## ZrMoIr2Si2 in Pmc21, (010) surface, 7.2 Å film
LDA results
remark: doubtful: it includes the strain energy of another functional's geometry
E_surf: 2.95 J/m2

## O5Ti3 (001) surface in Cmcm, thickness t = 14.6 Å
LDA results
work function Φ: 3.49 eV

## NiPtV (100) surface in Imm2, thickness t = 4.0 Å
GGA-PBEsol results
DOS within ~0.2 eV of EF: 1.503 states/eV per atom

## Hf2O8TiV in Cm
r²SCAN results
remark: doubtful
harmonic average of the effective mass of holes over crystal directions: 6.732 m_0